Calculated properties

RhNi2Te6 (space group P-31m), (11-20) surface, 10.1 Å film | r²SCAN | workfunction 4.9 eV
(010)-oriented InGa₄Al surface (space group C2/m), film 9.6 angstroms in thickness | r²SCAN | workfunction 4.4 eV
Ta5Ru3 (space group P4/mmm), (110) surface, 11.2 Å film | r2SCAN+SOC | workfunction 4.5 eV
(101)-oriented Ta₄GeSi surface (space group P4/mcc), film 7.9 angstroms in thickness | GGA-PBEsol | workfunction 4.1 eV
(101̄1)-oriented W₆Ni₇ surface (space group R3̄m), film 4.0 angstroms in thickness | GGA-PBEsol | workfunction 4.7 eV
(100)-oriented Ti₅In₂Sn surface (space group I4/mmm), film 6.2 angstroms in thickness | LDA | workfunction 4.3 eV
(110)-oriented Fe₃Al₂B₂ surface (space group Cmmm), film 5.7 angstroms in thickness | HISS (remark: doubtful) | workfunction 4.6 eV
La2AgSn2, (100) film, about 8 Å thick (on the ordered crystal's own axes), with Y for the outermost La | GGA-PBEsol | workfunction 3.3 eV
WPt3Ni (space group C2/c), (001) surface, 8.8 Å film | HSE | workfunction 5.4 eV
HfZrSbAs (space group P-6m2), (11-20) surface, 3.9 Å film | r²SCAN | workfunction 4.6 eV
(010)-oriented Zr₂Ti₂C₃ surface (space group C2/m), film 4.8 angstroms in thickness | r²SCAN | workfunction 3.1 eV
PdNi5 (space group P-3m1), (10-10) surface, 4.4 Å film | GGA-PBEsol | workfunction 5.0 eV
LaRu₂Sb₂, (101) film, thickness t ≈ 8 Å (ordered-cell indices) | MS0 | workfunction 4.5 eV
(101̄1)-oriented LaMn₆Sn₄Ge₂ surface (space group P6/mmm), film 12.2 angstroms in thickness | GGA-PBEsol | workfunction 4.4 eV
(112̄0)-oriented Co₃Al surface (space group P6̄m2), film 3.8 angstroms in thickness | r²SCAN | workfunction 4.4 eV
(100)-oriented ZrTiAs₂Te₂ surface (space group Imm2), film 7.2 angstroms in thickness | r²SCAN | workfunction 4.6 eV
TiCoGe (space group Pnma), (100) surface, 6.1 Å film | GGA-PBEsol | workfunction 3.2 eV
(100)-oriented FeTi₂Si₂ surface (space group P4/mbm), film 12.0 angstroms in thickness | r²SCAN (remark: doubtful) | workfunction 4.0 eV
(101̄1)-oriented Rh₂ZnSn₄ surface (space group R3̄m), film 7.4 angstroms in thickness | HSE | workfunction 4.4 eV
Ta₄FeRh, (101) film, ca. 8 Å thick, outermost iron exchanged for ruthenium | HSE (remark: doubtful: this k-mesh is coarse for a metal) | workfunction 4.5 eV
PtTa₂S₂Se₄, phosphorus replacing selenium (3-fold site) in a sheet, 12.5% P substitution | SOGGA (remark: doubtful) | workfunction 5.3 eV
(112̄0)-oriented PdNi₃ surface (space group R3̄m), film 7.7 angstroms in thickness | vdW-DF2 | workfunction 5.1 eV
Ta2WB2, (100) film, about 12 Å thick (on the ordered crystal's own axes) | r²SCAN | workfunction 4.3 eV
(101)-oriented Mg₃AuAg₂ surface (space group P4/mmm), film 9.3 angstroms in thickness | r²SCAN | workfunction 3.6 eV